First-principles data

johannsenite (MnCaSi₂O₆) / HSE06 / formation energy -2.84 eV/atom; vs lab value: formation enthalpy -2947.2 kJ/mol (clinopyroxene, 298 K)
CuK₂As (space group Cmcm) / r2SCAN+rVV10 / density 3.32 g/cm³ / energy above competing phases -27 meV/atom / cohesive energy 2.70 eV/atom
HfPS (space group Immm) / HSE06 / theoretical band gap 0.00 eV
Sr₃GeN₃ (space group R-3) / r²SCAN / bulk modulus 70 GPa
Rb2Cu(SO4)2·6H2O (space group P21/c) / HSE06 / bulk modulus in HSE06 24 GPa / shear modulus in HSE06 11 GPa / Young's modulus in HSE06 28 GPa
ordered AlSb₀.₅As₀.₅ (103) surface (space group I-42d) / r2SCAN+rVV10 / surface energy 1.01 J/m2
Gd₄NaS₅ (space group Immm) / r²SCAN / largest atomic moment 7.03 μB / magnetisation 0.00 T / size of the spin polarisation at Fermi level 0.00 % / lead of parallel spins over the best other order -37 meV per magnetic atom
Mg₂NCl (space group R-3m) / HSE06 / theoretical least direct gap 3.65 eV